DFT results

Crystal & Space group & Case & Theory & Remark & Energy of substitution [eV] \\
\hline
SnGe$_5$ & P2$_1$/m & substitutional Si on the Sn site, 1 in every 8 substituted & HSE06 hybrid DFT & doubtful: it includes the strain energy of another functional's geometry & -0.09 \\
Ga$_4$Zr$_5$ & P6$_3$/mcm & substitutional Ta on the Zr site (14-fold site), 1 in every 20 substituted & r²SCAN-L & doubtful: it includes the strain energy of another functional's geometry & 0.53 \\
fluorite-type nickel disilicide & - & substitutional Cr on the Ni site, 1 in every 16 substituted & DFT-LDA & doubtful: it includes the strain energy of another functional's geometry & 0.38 \\
Al$_2$Ga$_2$BAs$_5$ & R3m & substitutional Ge on the Al site (site 2 of 2), 1 in every 8 substituted & r²SCAN+rVV10 & - & 1.91 \\